HSE06@PBE gives a free-standing 2D crystal of In8Te2Se5S an electron affinity of 3.92 eV.

GGA-PBEsol predicts that a free-standing 2D crystal of W2Te3S (both in-plane lattice constants changed by -1.5%) (remark: doubtful) has an electron affinity of 3.82 eV.

GGA-PBEsol gives a free-standing 2D crystal of InS an electron affinity of 4.77 eV.

HSE06@PBE predicts that a free-standing 2D crystal of Bi2BrICl4 (both in-plane lattice constants changed by +1%) (remark: doubtful) has an electron affinity of 4.00 eV.